Calculated properties

We ran EV93 on the neutral Zn vacancy (site 1 of 2) in orthorhombic MgZn2Te3 (space group No. 36) (24 atoms per supercell) (remark: doubtful: the moment doesn't fit the electron count, so bands are partly filled on this k-mesh) and found that its total magnetic moment per cell is 1.44 μB and its maximum local spin moment is 0.211 μB.